DFT results

Si incorporated on the Zr sublattice in monoclinic zirconia in P21/c (uncharged defect, silicon relaxed away from the ideal site) was studied in r²SCAN, where its interatomic distance between Si and the 4th nearest of the oxygen atoms neighboring it or its starting position equals 1.72 Å, its Si–O bond-stretching force constant (4th closest O atom among the neighbours of Si and of its original site) equals 11.2 eV/Å², its interatomic distance between Si and the 5th nearest of the oxygen atoms neighboring it or its starting position equals 2.76 Å, its Si–O bond-stretching force constant (5th closest O atom among the neighbours of Si and of its original site) equals -2.4 eV/Å², its interatomic distance between Si and the 6th nearest of the oxygen atoms neighboring it or its starting position equals 2.88 Å and its Si–O bond-stretching force constant (6th closest O atom among the neighbours of Si and of its original site) equals -2.2 eV/Å².